DFT results

Q: What does r2SCAN give for the (310) surface of Zr4NbTe4 (space group I4/m)?
A: The electron work function is 3.46 eV.

Q: What does r2SCAN give for hexagonal In3GaN4 (space group P63mc, No. 186)?
A: The modulus of rigidity (G) is 66 GPa and the tensile modulus is 174 GPa.

Q: What does r2SCAN give for orthorhombic BiMg2VO6 (space group Cmcm, No. 63)?
A: The E_form is -2.48 eV atom⁻¹.

Q: What does r²SCAN+U give for schafarzikite-type MnSb2O4?
A: The E_form is -1.67 eV atom⁻¹.